Simulation summary

1. cubic ordered W₀.₇₅Mo₀.₂₅ in Fm-3m, cubic: r²SCAN root-mean-square band velocity at EF 8.75 10⁵ m/s, Drude plasma frequency for E ∥ a 7.18 eV, plasma frequency along the b axis 7.18 eV, unscreened plasma frequency along c 7.18 eV
2. hexagonal SrNi₂Ge in P6₃/mmc, hexagonal: r²SCAN root-mean-square band velocity at EF 6.07 10⁵ m/s, ωp,mid/ωp,min 4.1
3. rhombohedral ScHfN₂ in R-3m, rhombohedral: r²SCAN root-mean-square band velocity at EF 9.43 10⁵ m/s, Drude plasma frequency for E ∥ a 6.51 eV, plasma frequency along the b axis 6.51 eV, unscreened plasma frequency along c 6.86 eV
4. TaCoSb in F-43m: r²SCAN root-mean-square band velocity at EF 3.54 10⁵ m/s, Drude plasma frequency for E ∥ a 4.18 eV, plasma frequency along the b axis 4.18 eV, unscreened plasma frequency along c 4.18 eV
5. cubic MgAuZn₂ in F-43m, cubic: r²SCAN root-mean-square band velocity at EF 14.18 10⁵ m/s, Drude plasma frequency for E ∥ a 8.81 eV, plasma frequency along the b axis 8.81 eV, unscreened plasma frequency along c 8.81 eV
6. tetragonal PtSi₂ in P4/mmm, tetragonal: r²SCAN root-mean-square band velocity at EF 8.50 10⁵ m/s, Drude plasma frequency for E ∥ a 5.71 eV, plasma frequency along the b axis 5.71 eV, unscreened plasma frequency along c 5.79 eV
7. rhombohedral BaTa₈O₁₂ in R-3, rhombohedral: r²SCAN root-mean-square band velocity at EF 2.47 10⁵ m/s, Drude plasma frequency for E ∥ a 1.75 eV, plasma frequency along the b axis 1.75 eV, unscreened plasma frequency along c 2.40 eV
8. tetragonal TiTaN₂ in P4/mmm, tetragonal: r²SCAN root-mean-square band velocity at EF 9.20 10⁵ m/s, Drude plasma frequency for E ∥ a 9.65 eV, plasma frequency along the b axis 9.65 eV, unscreened plasma frequency along c 9.42 eV
9. cubic ScZrCu₂ in Fm-3m, cubic: r²SCAN root-mean-square band velocity at EF 3.56 10⁵ m/s, Drude plasma frequency for E ∥ a 4.36 eV, plasma frequency along the b axis 4.36 eV, unscreened plasma frequency along c 4.36 eV
10. rhombohedral ordered Ga₀.₂Al₀.₈ in R-3m, rhombohedral: r²SCAN root-mean-square band velocity at EF 14.52 10⁵ m/s, Drude plasma frequency for E ∥ a 11.21 eV, plasma frequency along the b axis 11.21 eV, unscreened plasma frequency along c 11.37 eV
11. rhombohedral ordered Hf₀.₅Zr₀.₅C in R-3m, rhombohedral: r²SCAN root-mean-square band velocity at EF 6.96 10⁵ m/s, Drude plasma frequency for E ∥ a 3.47 eV, plasma frequency along the b axis 3.47 eV, unscreened plasma frequency along c 3.49 eV
12. cubic Sc₃Se₃S in I4₁32, cubic: r²SCAN root-mean-square band velocity at EF 3.83 10⁵ m/s, Drude plasma frequency for E ∥ a 2.70 eV, plasma frequency along the b axis 2.70 eV, unscreened plasma frequency along c 2.70 eV
13. cubic ordered Mg₀.₂₅Hg₀.₇₅ in Pm-3m, cubic: r²SCAN root-mean-square band velocity at EF 13.07 10⁵ m/s, Drude plasma frequency for E ∥ a 8.08 eV, plasma frequency along the b axis 8.08 eV, unscreened plasma frequency along c 8.08 eV
14. rhombohedral MoZn₃Ga₃ in R-3m, rhombohedral: r²SCAN root-mean-square band velocity at EF 6.75 10⁵ m/s, Drude plasma frequency for E ∥ a 5.11 eV, plasma frequency along the b axis 5.11 eV, unscreened plasma frequency along c 5.81 eV
15. In3S4 in C2/m: r²SCAN root-mean-square band velocity at EF 7.76 10⁵ m/s, Drude plasma frequency for E ∥ a 1.50 eV, plasma frequency along the b axis 4.23 eV, unscreened plasma frequency along c 3.76 eV
16. cubic Cu₁₂Al₃Si₄ in I-43d, cubic: r²SCAN root-mean-square band velocity at EF 3.84 10⁵ m/s, Drude plasma frequency for E ∥ a 3.35 eV, plasma frequency along the b axis 3.35 eV, unscreened plasma frequency along c 3.35 eV
17. 1T-rhodium ditelluride: r²SCAN root-mean-square band velocity at EF 7.05 10⁵ m/s
18. tetragonal AuHgCd₂ in I4/mmm, tetragonal: r²SCAN root-mean-square band velocity at EF 14.55 10⁵ m/s, Drude plasma frequency for E ∥ a 8.59 eV, plasma frequency along the b axis 8.59 eV, unscreened plasma frequency along c 8.68 eV
19. orthorhombic Ir₂Al₃ in Immm, orthorhombic: r²SCAN root-mean-square band velocity at EF 7.13 10⁵ m/s
20. tetragonal Sc₂AsS in I4₁/amd, tetragonal: r²SCAN root-mean-square band velocity at EF 6.61 10⁵ m/s, Drude plasma frequency for E ∥ a 4.89 eV, plasma frequency along the b axis 4.89 eV, unscreened plasma frequency along c 4.51 eV
21. cubic LiTi₃N₄ in Pm-3m, cubic: r²SCAN root-mean-square band velocity at EF 7.38 10⁵ m/s, Drude plasma frequency for E ∥ a 4.77 eV, plasma frequency along the b axis 4.77 eV, unscreened plasma frequency along c 4.77 eV
22. tetragonal Zn₃Al in P4/mmm, tetragonal: r²SCAN root-mean-square band velocity at EF 15.76 10⁵ m/s, Drude plasma frequency for E ∥ a 11.43 eV, plasma frequency along the b axis 11.43 eV, unscreened plasma frequency along c 11.05 eV
23. rhombohedral SrTaN₂ in R-3m, rhombohedral: r²SCAN root-mean-square band velocity at EF 6.26 10⁵ m/s, Drude plasma frequency for E ∥ a 5.51 eV, plasma frequency along the b axis 5.51 eV, unscreened plasma frequency along c 4.17 eV
24. hexagonal tantalum diboride: r²SCAN root-mean-square band velocity at EF 9.96 10⁵ m/s, Drude plasma frequency for E ∥ a 9.35 eV, plasma frequency along the b axis 9.35 eV, unscreened plasma frequency along c 9.64 eV
25. orthorhombic ordered Zr₀.₅Ti₀.₅ in Amm2, orthorhombic: r²SCAN root-mean-square band velocity at EF 2.27 10⁵ m/s, Drude plasma frequency for E ∥ a 2.47 eV, plasma frequency along the b axis 2.08 eV, unscreened plasma frequency along c 2.38 eV
26. Ba4Hf3TaO12 in Im-3m: r²SCAN root-mean-square band velocity at EF 4.16 10⁵ m/s, Drude plasma frequency for E ∥ a 2.55 eV, plasma frequency along the b axis 2.55 eV, unscreened plasma frequency along c 2.55 eV
27. Ti₂InN MAX phase: r²SCAN root-mean-square band velocity at EF 3.35 10⁵ m/s, Drude plasma frequency for E ∥ a 3.38 eV, plasma frequency along the b axis 3.38 eV, unscreened plasma frequency along c 3.22 eV, maximum-to-minimum plasma frequency ratio 1.05
28. rock-salt lutetium monosulfide in Fm-3m, cubic: r²SCAN root-mean-square band velocity at EF 9.84 10⁵ m/s, Drude plasma frequency for E ∥ a 7.37 eV, plasma frequency along the b axis 7.37 eV, unscreened plasma frequency along c 7.37 eV
29. trigonal copper(II) selenide in P-3m1, trigonal: r²SCAN root-mean-square band velocity at EF 4.09 10⁵ m/s, Drude plasma frequency for E ∥ a 3.84 eV, plasma frequency along the b axis 3.84 eV, unscreened plasma frequency along c 2.50 eV
30. tetragonal AlSi₂ in I4₁/amd, tetragonal: r²SCAN root-mean-square band velocity at EF 8.27 10⁵ m/s, Drude plasma frequency for E ∥ a 5.30 eV, plasma frequency along the b axis 5.30 eV, unscreened plasma frequency along c 2.46 eV
31. orthorhombic AuGe in Cmmm, orthorhombic: r²SCAN root-mean-square band velocity at EF 6.96 10⁵ m/s, Drude plasma frequency for E ∥ a 3.53 eV, plasma frequency along the b axis 0.88 eV, unscreened plasma frequency along c 4.50 eV
32. Au4Cd3Zn in Im-3m: r²SCAN root-mean-square band velocity at EF 14.89 10⁵ m/s, Drude plasma frequency for E ∥ a 8.75 eV, plasma frequency along the b axis 8.75 eV, unscreened plasma frequency along c 8.75 eV